r²SCAN+U+rVV10 predicts that Cs$_{2}$KMoCl$_{6}$ (Fm$\bar{3}$m) has an electrons per atom (filled shells, Cs 5p) of 6.0, a band centre from the valence band top (filled shells, Cs 5p) of -6.86 eV, an electrons per atom (filled shells, K 3p) of 6.0, a band centre from the valence band top (filled shells, K 3p) of -11.90 eV, an electrons per atom (filled shells, Mo 4d) of 4.5 and a band centre from the valence band top (filled shells, Mo 4d) of -2.47 eV. r2SCAN meta-GGA predicts that Ta5Zn (P4/mmm) has an electrons per atom (filled shells, Ta 5d) of 4.1, a band centre from the Fermi level (filled shells, Ta 5d) of -1.83 eV, an electrons per atom (filled shells, Zn 3d) of 9.9 and a band centre from the Fermi level (filled shells, Zn 3d) of -7.25 eV. r2SCAN meta-GGA gives monoclinic Tl₂Pd₂US₄ (No. 12) an electrons per atom (filled shells, U 5f) of 2.9, a band centre from the Fermi level (filled shells, U 5f) of -1.28 eV, an electrons per atom (filled shells, S 3p) of 4.4 and a band centre from the Fermi level (filled shells, S 3p) of -3.51 eV. r²SCAN+rVV10 gives RbKGeTeSe$_{2}$ (C2/m) an electrons per atom (filled shells, Ge 4p) of 2.4, an electrons per atom (filled shells, Te 5s) of 1.8, a band centre from the valence band top (filled shells, Te 5s) of -10.61 eV, an electrons per atom (filled shells, Te 5p) of 4.4, a band centre from the valence band top (filled shells, Te 5p) of -2.10 eV and an electrons per atom (filled shells, Se 4p) of 4.8. r2SCAN meta-GGA gives LaYIn$_{6}$ (P$\bar{6}$m2) an electrons per atom (filled shells, La 5d) of 2.5, a band centre from the Fermi level (filled shells, La 5d) of -2.22 eV, an electrons per atom (filled shells, La 4f) of 0.2, a band centre from the Fermi level (filled shells, La 4f) of -1.19 eV, an electrons per atom (filled shells, Y 4d) of 2.2 and a band centre from the Fermi level (filled shells, Y 4d) of -2.14 eV. r²SCAN+U gives MnIn2TeO8 (Cmmm) an electrons per atom (filled shells, Te 5s) of 0.7, a band centre from the valence band top (filled shells, Te 5s) of -9.89 eV, an electrons per atom (filled shells, Te 5p) of 1.2, a band centre from the valence band top (filled shells, Te 5p) of -5.80 eV, an electrons per atom (filled shells, O 2p) of 4.9 and a band centre from the valence band top (filled shells, O 2p) of -2.65 eV. r2SCAN meta-GGA gives In4Sn3O12 (P1) an electrons per atom (filled shells, Sn 5p) of 0.9, a band centre from the valence band top (filled shells, Sn 5p) of -3.47 eV, an electrons per atom (filled shells, O 2p) of 5.0 and a band centre from the valence band top (filled shells, O 2p) of -2.05 eV. r²SCAN+U predicts that tetragonal NaBa₂CeF₈ (No. 119) has an electrons per atom (filled shells, F 2p) of 5.6 and a band centre from the valence band top (filled shells, F 2p) of -5.14 eV. r2SCAN meta-GGA gives V4Ru4Rh5 (I4/m) an electrons per atom (filled shells, V 3d) of 3.8, a band centre from the Fermi level (filled shells, V 3d) of -2.32 eV, an electrons per atom (filled shells, Ru 4d) of 7.2, a band centre from the Fermi level (filled shells, Ru 4d) of -2.99 eV, an electrons per atom (filled shells, Rh 4d) of 8.2 and a band centre from the Fermi level (filled shells, Rh 4d) of -3.35 eV. r2SCAN meta-GGA predicts that Dy2GeO5 (C2/c) has an electrons per atom (filled shells, Dy 5d) of 1.2, a band centre from the valence band top (filled shells, Dy 5d) of -2.23 eV, an electrons per atom (filled shells, Ge 4s) of 0.5, a band centre from the valence band top (filled shells, Ge 4s) of -6.45 eV, an electrons per atom (filled shells, Ge 4p) of 1.0 and a band centre from the valence band top (filled shells, Ge 4p) of -3.67 eV. r²SCAN+rVV10 predicts that AgPaCl$_{6}$ (C2/m) has an electrons per atom (filled shells, Ag 4d) of 9.9, a band centre from the valence band top (filled shells, Ag 4d) of -2.04 eV, an electrons per atom (filled shells, Pa 6d) of 2.5, an electrons per atom (filled shells, Pa 5f) of 1.6, a band centre from the valence band top (filled shells, Pa 5f) of -2.21 eV and an electrons per atom (filled shells, Cl 3p) of 5.2. r2SCAN meta-GGA predicts that LaRh$_{3}$SnB (Cmcm) has an electrons per atom (filled shells, La 5d) of 1.9, a band centre from the Fermi level (filled shells, La 5d) of -2.43 eV, an electrons per atom (filled shells, La 4f) of 0.2, a band centre from the Fermi level (filled shells, La 4f) of -1.56 eV, an electrons per atom (filled shells, Rh 4d) of 8.3 and a band centre from the Fermi level (filled shells, Rh 4d) of -2.61 eV. r²SCAN+rVV10 gives BaCuSb$_{2}$Te$_{4}$ (Cmcm) an electrons per atom (filled shells, Ba 5p) of 6.0, a band centre from the Fermi level (filled shells, Ba 5p) of -14.39 eV, an electrons per atom (filled shells, Cu 3d) of 9.8, a band centre from the Fermi level (filled shells, Cu 3d) of -2.87 eV, an electrons per atom (filled shells, Sb 5s) of 1.9 and a band centre from the Fermi level (filled shells, Sb 5s) of -9.37 eV. r²SCAN+rVV10 predicts that Na$_{2}$BaSnTe$_{4}$ (I$\bar{4}$2m) has an electrons per atom (filled shells, Ba 5p) of 6.0, a band centre from the valence band top (filled shells, Ba 5p) of -13.43 eV, an electrons per atom (filled shells, Sn 5s) of 1.4, a band centre from the valence band top (filled shells, Sn 5s) of -7.96 eV, an electrons per atom (filled shells, Sn 5p) of 2.3 and an electrons per atom (filled shells, Te 5s) of 1.8. r2SCAN meta-GGA gives Ti$_{4}$NbIn$_{5}$ (P4/mmm) an electrons per atom (filled shells, In 5p) of 2.4 and a band centre from the Fermi level (filled shells, In 5p) of -3.20 eV. r2SCAN meta-GGA gives La$_{6}$Co$_{2}$Zn (Immm) an electrons per atom (filled shells, Zn 3d) of 9.9 and a band centre from the Fermi level (filled shells, Zn 3d) of -7.08 eV. r2SCAN meta-GGA predicts that La$_{6}$Pd$_{13}$Zn$_{4}$ (Im$\bar{3}$m) has an electrons per atom (filled shells, La 5d) of 2.1, a band centre from the Fermi level (filled shells, La 5d) of -2.63 eV, an electrons per atom (filled shells, La 4f) of 0.2, a band centre from the Fermi level (filled shells, La 4f) of -2.62 eV, an electrons per atom (filled shells, Pd 4d) of 9.3 and a band centre from the Fermi level (filled shells, Pd 4d) of -3.14 eV. r2SCAN meta-GGA gives Sr$_{2}$Ni$_{3}$PtSn$_{4}$ (P$\bar{4}$m2) an electrons per atom (filled shells, Ni 3d) of 9.0, a band centre from the Fermi level (filled shells, Ni 3d) of -1.63 eV, an electrons per atom (filled shells, Pt 5d) of 9.2, a band centre from the Fermi level (filled shells, Pt 5d) of -3.47 eV, an electrons per atom (filled shells, Sn 5s) of 1.5 and a band centre from the Fermi level (filled shells, Sn 5s) of -7.62 eV. r2SCAN meta-GGA predicts that Gd$_{2}$Cu$_{2}$Cd (P4/mbm) has an electrons per atom (filled shells, Gd 5d) of 2.5, a band centre from the Fermi level (filled shells, Gd 5d) of -1.98 eV, an electrons per atom (filled shells, Gd 4f) of 7.0, a band centre from the Fermi level (filled shells, Gd 4f) of -5.46 eV, an electrons per atom (filled shells, Cu 3d) of 9.7 and a band centre from the Fermi level (filled shells, Cu 3d) of -3.30 eV. r²SCAN+rVV10 gives ZrHSeCl (R3m) an electrons per atom (filled shells, Cl 3p) of 5.3 and a band centre from the valence band top (filled shells, Cl 3p) of -4.50 eV. r2SCAN meta-GGA predicts that ScCo$_{2}$Ga$_{3}$ (P6/mmm) has an electrons per atom (filled shells, Sc 3d) of 1.8, a band centre from the Fermi level (filled shells, Sc 3d) of -1.80 eV, an electrons per atom (filled shells, Co 3d) of 7.9, a band centre from the Fermi level (filled shells, Co 3d) of -1.79 eV, an electrons per atom (filled shells, Ga 4s) of 1.0 and a band centre from the Fermi level (filled shells, Ga 4s) of -7.35 eV. r2SCAN meta-GGA predicts that TiMo$_{4}$Cr (C2/m) has an electrons per atom (filled shells, Ti 3d) of 2.8, a band centre from the Fermi level (filled shells, Ti 3d) of -1.80 eV, an electrons per atom (filled shells, Mo 4d) of 5.2, a band centre from the Fermi level (filled shells, Mo 4d) of -2.54 eV, an electrons per atom (filled shells, Cr 3d) of 5.1 and a band centre from the Fermi level (filled shells, Cr 3d) of -1.77 eV. r2SCAN meta-GGA predicts that PdSi2P3 (Imm2) has an electrons per atom (filled shells, Pd 4d) of 9.2, a band centre from the Fermi level (filled shells, Pd 4d) of -3.43 eV, an electrons per atom (filled shells, Si 3p) of 2.4, an electrons per atom (filled shells, P 3p) of 3.7 and a band centre from the Fermi level (filled shells, P 3p) of -4.50 eV. r2SCAN meta-GGA gives ScFe6Ge6 (P6/mmm) an electrons per atom (filled shells, Ge 4p) of 3.0 and a band centre from the Fermi level (filled shells, Ge 4p) of -4.19 eV. r2SCAN meta-GGA predicts that RhSb2O6 (P42/mnm) has an electrons per atom (filled shells, Rh 4d) of 7.3, a band centre from the Fermi level (filled shells, Rh 4d) of -3.38 eV, an electrons per atom (filled shells, Sb 5s) of 1.0, a band centre from the Fermi level (filled shells, Sb 5s) of -9.77 eV, an electrons per atom (filled shells, Sb 5p) of 1.1 and a band centre from the Fermi level (filled shells, Sb 5p) of -7.70 eV. r²SCAN+rVV10 predicts that C11H8O4 (P-1) has an electrons per atom (filled shells, C 2p) of 2.6, a band centre from the valence band top (filled shells, C 2p) of -5.03 eV, an electrons per atom (filled shells, H 1s) of 0.7, a band centre from the valence band top (filled shells, H 1s) of -5.43 eV, an electrons per atom (filled shells, O 2p) of 4.4 and a band centre from the valence band top (filled shells, O 2p) of -3.86 eV. r²SCAN+rVV10 predicts that C$_{11}$H$_{12}$F$_{2}$N$_{4}$O$_{3}$ (P2$_{1}$) has an electrons per atom (filled shells, N 2p) of 3.5, a band centre from the valence band top (filled shells, N 2p) of -4.87 eV, an electrons per atom (filled shells, F 2p) of 5.3 and a band centre from the valence band top (filled shells, F 2p) of -6.17 eV. r²SCAN+rVV10 gives C$_{14}$H$_{7}$N$_{3}$O$_{6}$ (P2/c) an electrons per atom (filled shells, C 2p) of 2.6, a band centre from the valence band top (filled shells, C 2p) of -4.50 eV, an electrons per atom (filled shells, H 1s) of 0.7, a band centre from the valence band top (filled shells, H 1s) of -5.29 eV, an electrons per atom (filled shells, O 2p) of 4.4 and a band centre from the valence band top (filled shells, O 2p) of -3.03 eV. r2SCAN meta-GGA gives Zr$_{6}$CoBi$_{2}$ (P$\bar{6}$2m) an electrons per atom (filled shells, Zr 4d) of 3.1, a band centre from the Fermi level (filled shells, Zr 4d) of -1.61 eV, an electrons per atom (filled shells, Co 3d) of 7.8, a band centre from the Fermi level (filled shells, Co 3d) of -1.89 eV, an electrons per atom (filled shells, Bi 6s) of 1.6 and a band centre from the Fermi level (filled shells, Bi 6s) of -11.75 eV. r2SCAN meta-GGA predicts that LiRh$_{2}$Zn$_{3}$ (Cmmm) has an electrons per atom (filled shells, Rh 4d) of 8.8, a band centre from the Fermi level (filled shells, Rh 4d) of -2.21 eV, an electrons per atom (filled shells, Zn 3d) of 10 and a band centre from the Fermi level (filled shells, Zn 3d) of -7.14 eV. r2SCAN meta-GGA predicts that CaPd$_{5}$Sn$_{3}$ (Cmcm) has an electrons per atom (filled shells, Pd 4d) of 9.4, a band centre from the Fermi level (filled shells, Pd 4d) of -3.11 eV, an electrons per atom (filled shells, Sn 5s) of 1.5, a band centre from the Fermi level (filled shells, Sn 5s) of -7.70 eV, an electrons per atom (filled shells, Sn 5p) of 2.8 and a band centre from the Fermi level (filled shells, Sn 5p) of -3.17 eV. r2SCAN meta-GGA gives MoMnRhSi (F$\bar{4}$3m) an electrons per atom (filled shells, Si 3p) of 2.8 and a band centre from the Fermi level (filled shells, Si 3p) of -4.39 eV.